Q: What does GLLB-SC give for ordered Hf$_{0.5}$Zr$_{0.25}$Ti$_{0.25}$O$_{2}$ (Cm)?
A: The theoretical smallest direct gap is 3.963 eV.